Crystal	Symmetry	Theory	Remark	Energy per atom referenced to the P-3m1 structure [meV per atom]
Sc3C2	R-3c	HSE06	doubtful: it includes the strain energy of another functional's geometry	63.54
lanthanum sesquioxide	R-3, no. 148	LDA	-	124.5
barium silicide	C2/m, no. 12	PET-OMAD-S (machine-learned potential)	-	38.87
dihafnium nitride	I41/amd, no. 141	HSE12s	doubtful: it includes the strain energy of another functional's geometry	44.89